Simulation summary

CaMnSi (P4/nmm) by r2SCAN+rVV10 → mean Bader basin volume (Ca) 14.8 Å³, mean Bader basin volume (Mn) 14.7 Å³, mean Bader basin volume (Si) 32.0 Å³